Compound & Space group & System & Functional & Remark & Result \\
\hline
Hf$_2$Nb$_2$WC$_5$ & R3m & germanium atom occupying a carbon lattice site (next to 6 Hf), on 1 of 20 sublattice sites & MS1 & doubtful: it includes the strain energy of another functional's geometry & substitution energy 3.84 eV \\
CrSb3S8 & R-3m & sheet, 1 layer & r²SCAN+rVV10 & - & work function 5.50 eV \\